DFT results

Q: What does SCAN give for Sn2Cd2S3Te (P4mm) (on the lattice of Pb2Cd2S3Te)?
A: The density of states within about 0.2 eV of the Fermi energy is 0.053 states/eV per atom.